DFT results

Task: estimate the HSE12s result for CdPb2As2 in R-3m.
Answer: D(E) averaged from about 0.2 eV below to about 0.2 eV above EF 0.240 states/eV per atom

Q: What does PET-OMat-S (machine-learned potential) give for zinc(II) selenide in R3m (+2% biaxial strain in (0001), no Poisson relaxation)?
A: The strain energy is 7.660 meV/atom and the mean in-plane stress σ∥ (positive = tensile) is 2.481 GPa.

Q: What does MACE-MPA-0 (machine-learned potential) give for SnSi6C in P-42m (biaxial ε∥ = +1.2%, (001) plane)?
A: The average volume per atom is 18.9 Å3/atom.

Q: What does HSE12s give for TaRu5 in Amm2?
A: The average volume per atom is 13.8 Å3/atom.

Q: What does mBEEF give for Hf2TeSe4S2 in C2?
A: The electron effective mass is 1.20 m_0.

Q: What does MACE-MPA-0 (machine-learned potential) give for AuIrO2 in P6_3/mmc?
A: The G_VRH is 19.17 GPa, the aggregate Young's modulus Y (VRH) is 54.61 GPa, the C11 is 117.5 GPa, the C12 is 104.6 GPa, the C13 is 111.2 GPa and the C33 is 275.6 GPa.

Q: What does r2SCAN give for ordered In0.75Ga0.25Te0.25S0.75 in Pm (+1.5% biaxial strain in (001), no Poisson relaxation)?
A: The calculated lowest direct bandgap is 1.660 eV.

Task: estimate the LDA result for CaBi in P63/mmc (-0.8% biaxial strain in the (0001) plane) (remark: doubtful).
Answer: strain energy 1.438 meV/atom

Task: estimate the PBEsol result for Ti2Sn3C5 in R3m.
Answer: K0 147 GPa

Q: What does SOGGA give for ZrTa7 in P4/mmm?
A: The calculated E_gap is 0.00 eV.

Q: What does r2SCAN give for Au7Cu in Fm-3m (remark: without LO-TO splitting)?
A: The highest-frequency Γ mode without LO–TO splitting is 160 cm⁻¹.

Task: estimate the B3PW91 result for CsRb3Se2 in P-4m2.
Answer: average volume per atom 46.2 Å3/atom